DFT results

Task: estimate the r²SCAN result for an O atom (bonded to 2 In and 1 Ga at 1.82 to 2.21 Å) in a-InGaZnO4 (cooling rate 270 K/ps) (pristine, quenched model 7) (remark: such values missed their lab check; a learned potential made the glass).
Answer: quadrupole coupling C_Q of ¹⁷O 3.85 MHz and field-gradient asymmetry η 0.45